[RPBE//rev-vdW-DF2] SiI2N(CH3)2 on Si-terminated TiSi(210) (b < c < a setting) (remark: the same calculation in rev-vdW-DF2 missed its lab check; some starts fell apart, so it may be short-lived): formation energy w.r.t. CH4(g), NH3(g), SiH4(g), HI(g) and H2(g) = 0.03 eV
[transition-state theory on ωB97M-V//r2SCAN+rVV10 with a CCSD(T) cluster correction] otherwise H-saturated Si(001)(2×1), reaction AsH3(g) → AsH2* + H* (dissociative adsorption) at the two atoms of one dimer (bare Ge and bare Ge), 2.36 nm² cell (remark: r2SCAN+rVV10 missed its lab check on barriers): log10 r (r in s⁻¹ per free site), from the gas phase at 1 Torr and 400 °C = 2.2, log10 r (r in s⁻¹ per free site), from the gas phase at 1 Torr and 600 °C = 2.3, log10 r (r in s⁻¹ per free site), from the gas phase at 1 Torr and 800 °C = 2.4, log10 r (r in s⁻¹ per free site), from the gas phase at 1 Torr and 1000 °C = 2.5, log10[k(400 °C)/s⁻¹], starting from the adsorbed state = 7.2, log10[k(600 °C)/s⁻¹], starting from the adsorbed state = 8.3
[DLPNO-CCSD(T)/CBS//B3LYP-D4 plus ωB97M-V/SMD solvation] Si–N bond cleavage by F⁻ in the silicon nitride cluster model Si(NH2)3-N(SiH3)2 in aqueous solution, 3 further explicit waters, etchant at 1 mol/L, associative path (remark: this method missed its lab check): ΔG(separated reactants → reactant complex) at 25 °C = 30.5 kJ/mol, ΔG_TS1 relative to the sum of the isolated reactants (Si–F bond making, T = 25 °C) = 59.4 kJ/mol, relative Gibbs energy of the intermediate adduct (25 °C, separated reactants taken as zero) = 52.1 kJ/mol, ΔG‡(TS2) with respect to the separated reactants for Si–N bond scission at 25 °C = 88.2 kJ/mol, Gibbs energy ΔG of the post-reactive complex relative to the reactants at infinite separation (25 °C) = 17.5 kJ/mol
[HSE06 ΔSCF on r2SCAN+rVV10 geometries] gaseous hexafluorobutadiene (C4F6), C atom (bonded to 2 C and F; one of 2 alike), isolated molecule: C 1s core-electron binding energy (CEBE) relative to vacuum after calibration to a single measured line = 294.33 eV, carbon 1s core-electron binding energy shift (ΔCEBE) from C bonded to 4 H in gaseous CH4 = 3.49 eV
[ωB97X-D3(BJ)] gaseous SrCl, name: strontium monochloride: Hirshfeld atomic charge of Sr = 0.47 e, Hirshfeld atomic charge of Cl = -0.47 e, Hirshfeld spin population on the Sr atom = 0.98, Hirshfeld spin population on the Cl atom = 0.02
[HSE06] wurtzite Al0.75Sc0.25N with Si on 8.33% of the cation sites and C on 8.33% of the anion sites, stress-free, one quasi-random Al32Sc12Si4C4N44 cell (remark: the same calculation in r2SCAN+rVV10 missed its lab check): thickness-extensional coupling factor squared, k_t² = 18.0 %
[ωB97M-V//PBE0-D3(BJ)] gaseous CoCl2(PH3): relative energy of the broken-symmetry doublet (quartet = 0) = 59.0 kJ/mol
[RPBE//rev-vdW-DF2] CO2* on O-precovered Rh(211), 15.0 O nm⁻², 1.07 nm² cell (remark: the same calculation in rev-vdW-DF2 missed its lab check on clean surfaces; the surface itself rearranges; the search may have missed a lower arrangement of the layer; it binds differently on the clean surface): ΔΔE_ads vs. clean surface (positive = weaker binding) = -0.28 eV